Computed values

We ran LDA on KLiO (space group F-43m) and found that its lowest q = 0 optical phonon frequency ν_opt (minus sign if imaginary) is 168.4 cm⁻¹.

We ran PET-OMAD-S (machine-learned potential) on Li3Ti3Ir3SnSi2 (space group Imm2) (+0.75% biaxial strain in the (100) plane) and found that its lowest q = 0 optical phonon frequency ν_opt (minus sign if imaginary) is 83.87 cm⁻¹.

When HfW₂C₂ (space group Immm) is calculated with HSE, the lowest q = 0 optical phonon frequency ν_opt (minus sign if imaginary) is 119.8 cm⁻¹.

We ran r²SCAN on TaRuCo (space group P6₃/mmc) (external pressure of 3 GPa) and found that its lowest q = 0 optical phonon frequency ν_opt (minus sign if imaginary) is 94.46 cm⁻¹.

We ran PET-OMAD-S (machine-learned potential) on Mg₂Cd₂BeTe₅ (space group R3m) and found that its lowest q = 0 optical phonon frequency ν_opt (minus sign if imaginary) is 20.24 cm⁻¹, its average κ_L at 300 K is 3.530 W m⁻¹ K⁻¹, its phonon thermal conductivity perpendicular to the c-axis at 300 K is 3.893 W m⁻¹ K⁻¹, its lattice thermal conductivity parallel to c (300 K) is 2.805 W m⁻¹ K⁻¹ and its Tr(κ_L)/3 at 300 K with zero isotopic mass variance is 3.603 W m⁻¹ K⁻¹.

When PtAu₂ (space group C2/m) is calculated with CHGNet 0.3.0 (machine-learned potential), the lowest q = 0 optical phonon frequency ν_opt (minus sign if imaginary) is 35.37 cm⁻¹.

When ZrZnNi4 (space group F-43m) (at 2.5 GPa) is calculated with HSE12s, the lowest q = 0 optical phonon frequency ν_opt (minus sign if imaginary) is 94.73 cm⁻¹.

When Y₄Hf₃ZrP₄ (space group C2/m) is calculated with r²SCAN, the lowest q = 0 optical phonon frequency ν_opt (minus sign if imaginary) is 31.41 cm⁻¹.

When Mg₃MoAs₄ (space group Pmn2₁) is calculated with PET-OMAD-S (machine-learned potential), the lowest q = 0 optical phonon frequency ν_opt (minus sign if imaginary) is 28.51 cm⁻¹.

When Ag₂MnPbTe₄ (space group I4̄2m) is calculated with SevenNet-l3i5 (machine-learned potential), the lowest q = 0 optical phonon frequency ν_opt (minus sign if imaginary) is 28.71 cm⁻¹.

When GeAsSe (space group Pnna) (+1.5% uniaxial strain along [010]) is calculated with r2SCAN+D3(BJ), the lowest q = 0 optical phonon frequency ν_opt (minus sign if imaginary) is 23.63 cm⁻¹.

We ran r²SCAN on Ba2Sc2P2N (space group I4/mmm) (remark: doubtful: it relaxed to a cell whose proportions differ from the given one's by over 8%) and found that its lowest q = 0 optical phonon frequency ν_opt (minus sign if imaginary) is 63.83 cm⁻¹.

When Pt₂Ge (space group P6₃/mmc) is calculated with optPBE-vdW, the lowest q = 0 optical phonon frequency ν_opt (minus sign if imaginary) is -110.8 cm⁻¹.

We ran r²SCAN on Ta2O5 (space group C2/m) and found that its lowest q = 0 optical phonon frequency ν_opt (minus sign if imaginary) is 93.95 cm⁻¹ and its direction-averaged n(0) is 1.881. When Ta2O5 (phase not stated) is measured, the refractive index is 2.24 (single crystal, at 514.5 nm).

We ran rVV10 on YCdNS (space group R3̄m) and found that its lowest q = 0 optical phonon frequency ν_opt (minus sign if imaginary) is 43.12 cm⁻¹.

We ran HSE12 on Sc₂SnO₅ (space group Cmc2₁) and found that its lowest q = 0 optical phonon frequency ν_opt (minus sign if imaginary) is -135.7 cm⁻¹.

We ran PET-OMat-S (machine-learned potential) on Pd₅Sn₇ (space group I4mm) (-4.5% strain applied along the [100] axis) and found that its lowest q = 0 optical phonon frequency ν_opt (minus sign if imaginary) is 50.82 cm⁻¹.

When W2Re2S7Se (space group P3m1) is calculated with rVV10, the lowest q = 0 optical phonon frequency ν_opt (minus sign if imaginary) is 15.85 cm⁻¹.

When Al₃PSb₂ (space group P3m1) (+1.6% strain applied along the [0001] axis) is calculated with GGA-PBEsol, the lowest q = 0 optical phonon frequency ν_opt (minus sign if imaginary) is 35.46 cm⁻¹, the average κ_L at 300 K is 18.74 W m⁻¹ K⁻¹, the phonon thermal conductivity perpendicular to the c-axis at 300 K is 21.27 W m⁻¹ K⁻¹ and the Tr(κ_L)/3 at 300 K with zero isotopic mass variance is 18.99 W m⁻¹ K⁻¹.

When BaCaBiF (space group P4/nmm) is calculated with r²SCAN, the lowest q = 0 optical phonon frequency ν_opt (minus sign if imaginary) is 40.63 cm⁻¹.

We ran HSE on Cd₂ZnTe₃ (space group P3m1) ((0001) plane strained biaxially by +1%, remaining dimensions unchanged) and found that its lowest q = 0 optical phonon frequency ν_opt (minus sign if imaginary) is 30.06 cm⁻¹.

When Mg3RhCu2 (space group P4/mmm) is calculated with GGA-PBEsol, the lowest q = 0 optical phonon frequency ν_opt (minus sign if imaginary) is 106.2 cm⁻¹, the ρ_ph(300 K) in the ab plane is 7.325 μΩ cm, the c-axis resistivity due to electron-phonon scattering at 300 K is 6.513 μΩ cm, the e-ph coupling constant is 0.251 and the electron mean free path at 300 K is 16.01 nm.

When thortveitite-type Sc₂Ge₂O₇ (space group C2/m) ((100) biaxial strain, ε = +0.75%) is calculated with r²SCAN, the lowest q = 0 optical phonon frequency ν_opt (minus sign if imaginary) is 19.99 cm⁻¹.

We ran r²SCAN on Rh2Cu3 (space group I4/mmm) and found that its lowest q = 0 optical phonon frequency ν_opt (minus sign if imaginary) is 95.99 cm⁻¹.

We ran SevenNet-l3i5 (machine-learned potential) on BeMn4Se2Te3 (space group Cm) (remark: not the ground state) and found that its lowest q = 0 optical phonon frequency ν_opt (minus sign if imaginary) is 34.22 cm⁻¹.

When ZrTiPt (space group Imma) is calculated with GGA-PBEsol, the lowest q = 0 optical phonon frequency ν_opt (minus sign if imaginary) is 70.88 cm⁻¹, the e-ph coupling constant is 0.557 and the electron mean free path at 300 K is 2.418 nm.

When Pd₇In (space group I4/mmm) (+3% strain applied along the [100] axis) is calculated with HSE, the lowest q = 0 optical phonon frequency ν_opt (minus sign if imaginary) is 89.49 cm⁻¹.

When MnFe3 (space group P63/mmc) is calculated with HSE, the lowest q = 0 optical phonon frequency ν_opt (minus sign if imaginary) is 111.5 cm⁻¹.

When K₂SrSnTe₄ (space group I4̄2m) (-1.5% strain applied along the [100] axis) is calculated with r²SCAN, the lowest q = 0 optical phonon frequency ν_opt (minus sign if imaginary) is 50.93 cm⁻¹.

When Ta₂Si (space group I4/mcm) (+1.2% strain applied along the [100] axis) is calculated with MACE-MPA-0 (machine-learned potential), the lowest q = 0 optical phonon frequency ν_opt (minus sign if imaginary) is 85.63 cm⁻¹.

We ran r²SCAN on TaNS (space group C2/m) and found that its lowest q = 0 optical phonon frequency ν_opt (minus sign if imaginary) is 25.90 cm⁻¹.

When SbAsO₄ (space group I4₁/a) is calculated with SevenNet-l3i5 (machine-learned potential), the lowest q = 0 optical phonon frequency ν_opt (minus sign if imaginary) is -90.02 cm⁻¹.